First-principles data

| Crystal | Symmetry | System | Functional | Result |
|---|---|---|---|---|
| half-Heusler NiScSb | - | - | r2SCAN+rVV10 | bulk modulus K 116 GPa |
| ThOTe | P4/nmm | - | HSE06+D3 | ΔE$_f$ -2.89 eV/atom |
| SrAs2O6 | P-31m | (20-21) surface | DFT-r2SCAN | surface formation energy 0.86 J/m2 |
| GaCuF$_6$ | R$\bar{3}$ | - | r2SCAN+U | mean free path at which the normalized cumulative κ$_{ph}$ reaches 0.5 at room temperature in r²SCAN+U BTE calculations 32.1 nm; four-phonon contribution to the total scattering rate of heat-carrying phonons at room temperature (BTE, r2SCAN+U) 6.0 % |